oxygen atom transfer between NiCl₂ and N₂O to give NiOCl₂ and N₂ in the gas phase was studied in r²SCAN-D4//ωB97X-D3(BJ) (remark: the same calculation in ωB97M-V missed its lab check on transition metals' reaction enthalpies), where its enthalpy of reaction at 298 K equals 24.3 kJ/mol.